With PET-OMat-S (machine-learned potential), we obtain for Ga3P2As (Cc) an energy relative to the Cm order of -2.855 meV/atom. With Tersoff (force field), we obtain for α-beryllia (biaxial ε∥ = +1.6%, (10-10) plane) an energy relative to the unstrained cell of 5.935 meV/atom and a mean in-plane stress, positive in tension of 7.795 GPa.